First-principles data

Q: What does rMGGAC give for CsNa<sub>2</sub>As in R-3m?
A: The electron band mass is 0.22 m_e.

Task: estimate the DFT (r2SCAN) result for Rb<sub>2</sub>TeCl<sub>4</sub>Br<sub>2</sub> in I4/mmm.
Answer: electron band mass 0.53 m_e

Q: What does HSE03 give for ordered In<sub>0.5</sub>Al<sub>0.5</sub>As<sub>0.75</sub>Sb<sub>0.25</sub> in Fmm2?
A: The electron band mass is 0.08 m_e.

Task: estimate the EV93 result for ZrS<sub>3</sub> in Cmcm.
Answer: electron band mass 0.79 m_e

Q: What does rev-vdW-DF2 give for SnO in Pmn2<sub>1</sub>?
A: The electron band mass is 0.34 m_e.

Q: What does BEEF-vdW give for ordered PbSe<sub>0.8</sub>Te<sub>0.2</sub> in R3m?
A: The electron band mass is 0.66 m_e.

Q: What does r2SCAN+D3(BJ) give for C2H6Hg in P21/c (+3.38% shear strain between [001] and [010])?
A: The electron band mass is 0.76 m_e.

Q: What does DFT (r2SCAN) give for NaZn2AlSe4 in P1?
A: The electron band mass is 0.17 m_e.

Task: estimate the rev-vdW-DF2 result for As<sub>2</sub>SO<sub>2</sub> in C2 (+3% biaxial strain in the (001) plane).
Answer: electron band mass 0.81 m_e

Task: estimate the GLLB-SC result for NaAg2AlF6 in Fm-3m (at 6 GPa).
Answer: electron band mass 0.53 m_e

Q: What does hybrid DFT (HSE06) give for LiYbSe2 in R-3m (on the lattice of LiYbS2)?
A: The electron band mass is 0.33 m_e.

Q: What does DFT-PBEsol give for FrMnSb in P4/nmm (remark: doubtful)?
A: The electron band mass is 0.31 m_e.

Task: estimate the TASK result for La<sub>2</sub>Te<sub>2</sub>S in R-3m (+3% biaxial strain in the (0001) plane, other dimensions held).
Answer: electron band mass 0.92 m_e

Task: estimate the DFT-PBEsol result for CuAl<sub>2</sub>PSe<sub>2</sub> in I-4m2 (remark: doubtful).
Answer: electron band mass 0.23 m_e

Task: estimate the DFT (r2SCAN) result for RbKCdO<sub>2</sub> in I4mm (-1.5% biaxial strain in the (001) plane).
Answer: electron band mass 0.72 m_e

Q: What does DFT (r2SCAN) give for Mg<sub>2</sub>MnN<sub>3</sub> in P-1 (remark: doubtful)?
A: The electron band mass is 3.83 m_e.

Task: estimate the BEEF-vdW result for ordered Cd<sub>0.2</sub>Zn<sub>0.8</sub>O in Immm.
Answer: electron band mass 0.16 m_e

Q: What does DFT-PBEsol give for Al<sub>2</sub>B<sub>4</sub>PAs<sub>5</sub> in Cm?
A: The electron band mass is 0.31 m_e.

Task: estimate the rVV10 result for C<sub>26</sub>H<sub>16</sub>Se<sub>2</sub> in P2/c.
Answer: electron band mass 2.02 m_e

Q: What does DFT-PBEsol give for Cs2InCl5 in P4/mmm (+1% uniaxial strain along [100])?
A: The electron band mass is 0.63 m_e.

Q: What does DFT-PBEsol give for YAuO2 in P63/mmc (-3% uniaxial strain along [11-20])?
A: The electron band mass is 0.46 m_e.

Task: estimate the TASK result for Li<sub>2</sub>Ge<sub>2</sub>Te<sub>3</sub> in C2/m.
Answer: electron band mass 0.10 m_e

Task: estimate the DFT-PBEsol result for Cd3Be2STe4 in Cm (+3% shear strain between [010] and [100]).
Answer: electron band mass 0.14 m_e

Q: What does vdW-DF-C09 give for MgCd2Zn3Te6 in Cm?
A: The electron band mass is 0.09 m_e.